Simulation summary

S substituting for Si at the metastable form of the coincidence interface of tetragonal MoSi2(110) with O-terminated α-quartz SiO2(0001), Γ = 1/1.59 atoms/nm², 9:7 interface supercell, twisted by 19°, SiO2 lattice strained 4.4% and 4%
functional: RPBE
remark: the same calculation in r2SCAN missed its lab check; an idealized interface, with no sites tried inside the SiO2; the partner has distorted; the clean interface may be only metastable; the conductor would break within itself first; the fracture surfaces are metastable; the bare oxygen-rich face may have a lower form
Rice-Wang change in work of separation per solute atom, solute on the MoSi2 fracture surface (negative if embrittling): -1.17 eV

interstitial F atom at the Σ9 (221)[1-10] symmetric tilt boundary of CsCl-structured RuAl, 1 solute atom per 0.80 nm²
functional: PBEsol
remark: not checked against measurements
Rice-Wang change in cleavage work per impurity atom (negative when embrittling), impurity left in place on cleavage: -2.31 eV

S_Si substitutional defect at the coincidence-site interface of tetragonal-phase MoSi2(110) and Ta-terminated WC-structured TaN(0001), Γ = 1/0.71 atoms/nm², 4:9 interface supercell, twisted by 0.1°, TaN lattice strained 2.8% and 2.5%
functional: RPBE
remark: the same calculation in r2SCAN missed its lab check; an idealized interface, with no sites tried inside the TaN; the conductor would break within itself first
Rice-Wang change in work of separation per solute atom, solute on the MoSi2 fracture surface (negative if embrittling): -1.62 eV

C at the Mo(110)/TaN(0001) coincidence interface with N-terminated WC-type TaN, Γ = 1/1.05 atoms/nm², 15:14 interface supercell, twisted by 0.4°, TaN lattice strained 1.4% and -0.7%
functional: RPBE
remark: the same calculation in r2SCAN missed its lab check; an idealized interface, with no sites tried inside the TaN; the fracture surfaces are metastable
Rice-Wang ΔW_sep per solute, solute retained on the cleaved Mo surface (< 0 embrittling): 0.06 eV

Cl at the [-111] Σ13 (431) symmetric tilt grain boundary in fcc Cu, 1 solute atom per 0.98 nm²
functional: r2SCAN
remark: only its sign was checked against measurements
Rice-Wang change in cleavage work per impurity atom (negative when embrittling), impurity left in place on cleavage: -2.84 eV
ΔW_sep (solute at its as-cleaved surface site): -0.47 J m-2

Cu substituting for Ir at the Σ5 (310)[001] symmetric tilt grain boundary in CsCl-type IrAl, one solute atom per 0.85 nm²
functional: PBEsol
remark: not checked against measurements
Rice-Wang embrittlement energy per solute atom, signed negative for embrittlers and positive for cohesion enhancers, solute at its lowest-energy site on either fracture surface: -0.21 eV

N at the Σ5 (210)[001] symmetric tilt grain boundary in bcc Mo, one solute atom per 0.89 nm²
functional: RPBE
remark: only its sign in r2SCAN was checked against measurements
Rice-Wang change in cleavage work per impurity atom (negative when embrittling), impurity left in place on cleavage: -0.45 eV

interstitial N at the coincidence interface of B20 CoSi(001) with N-terminated TiN(111), one solute atom per 1.15 nm², matched at 6:15 surface cells, rotated by 0°, TiN strained by 1.5% and -2.4%
functional: r2SCAN
remark: this method missed its lab check; an idealized interface, with no sites tried inside the TiN; may not be fully relaxed; the host has moments that may be an artifact; the interface was relaxed in a higher electronic state
Rice-Wang change in work of separation per solute atom, solute on the TiN fracture surface (negative if embrittling): 0.88 eV
ΔW_sep (solute on the TiN fracture surface): 0.12 J m-2